r2SCAN run on La2Rh4ZnSn3 [P-4m2] finished: Zn NQCC (absolute value) = 6.29 MHz, maximum zinc nuclear quadrupole resonance (NQR) frequency = 1.89 MHz
r2SCAN+rVV10 run on Rb2CoMnS4 [Fddd] finished: Co NQCC (absolute value) = 49.8 MHz, maximum cobalt nuclear quadrupole resonance (NQR) frequency = 10.7 MHz, electric field gradient (EFG) Vzz at manganese nuclei = -1.21 ×10²¹ V/m², Mn quadrupolar asymmetry parameter ηQ = 0.39, Mn NQCC (absolute value) = 9.63 MHz, maximum manganese nuclear quadrupole resonance (NQR) frequency = 2.81 MHz
r2SCAN run on ZnAu₂MgSr [I-4m2, #119] finished: Mg NQCC (absolute value) = 0.820 MHz, maximum magnesium nuclear quadrupole resonance (NQR) frequency = 0.246 MHz
r2SCAN+rVV10 run on Fr2NaInAs2 [Ibam] finished: As NQCC (absolute value) = 100 MHz, maximum arsenic nuclear quadrupole resonance (NQR) frequency = 50.1 MHz
r2SCAN run on AlMn₄Nb [F-43m, #216] finished: Mn NQCC (absolute value) = 25.3 MHz, maximum manganese nuclear quadrupole resonance (NQR) frequency = 6.87 MHz, electric field gradient (EFG) Vzz at aluminum nuclei = -0.32 ×10²¹ V/m², Al quadrupolar asymmetry parameter ηQ = 0.00, Al NQCC (absolute value) = 1.15 MHz, maximum aluminum nuclear quadrupole resonance (NQR) frequency = 0.345 MHz
r2SCAN run on SrCaNi2P2 [P-3m1] finished: Ca NQCC (absolute value) = 1.34 MHz, maximum calcium nuclear quadrupole resonance (NQR) frequency = 0.288 MHz
r2SCAN run on VTiSb [Pmmn, #59] finished: V NQCC (absolute value) = 1.74 MHz, maximum vanadium nuclear quadrupole resonance (NQR) frequency = 0.372 MHz, electric field gradient (EFG) Vzz at antimony nuclei = 1.90 ×10²¹ V/m², Sb quadrupolar asymmetry parameter ηQ = 0.37, Sb NQCC (absolute value) = 24.9 MHz, maximum antimony nuclear quadrupole resonance (NQR) frequency = 7.29 MHz
r2SCAN run on Sc14ZrTi [Amm2] finished: Ti NQCC (absolute value) = 10.1 MHz, maximum titanium nuclear quadrupole resonance (NQR) frequency = 1.99 MHz